Computed values

| Formula | Space group | Case | Theory | Result |
|---|---|---|---|---|
| Mg3In2N4 | P21/c | no spin | r2SCAN meta-GGA | crystal density 5.02 g/cm^3; cohesive energy (E_coh) 3.70 eV/atom |
| Li5AsO | No. 12 | - | r²SCAN+rVV10 | crystal density 2.45 g/cm^3; formation energy with respect to competing phases 26 meV atom⁻¹; cohesive energy (E_coh) 3.30 eV/atom |